Computed values

Formula	Space group	Case	Theory	Remark	Result
Nb4N3	I4/mmm	dissolved Ge, rich limits set by the pure elements or spontaneous vacancies, ignoring other compounds	r2SCAN	not checked against measurements; this route is in doubt	equilibrium Ea for interstitial diffusion from the ground-state site, Nb-rich 4.79 eV; equilibrium Ea for interstitial diffusion from the ground-state site, N-rich 6.42 eV
bare MgO(100)	-	ligand transfer O* + Hacnac → O-H* + acnac* (acnac = 4-iminopent-2-en-2-olate), which hands acnac to a top Mg atom (originally bonded to 5 O), 1.41 nm² cell	HSE06-D3(BJ)//r²SCAN+rVV10	not checked against measurements; the ligand ends on another atom	energy of the product relative to the separated reactants -1.07 eV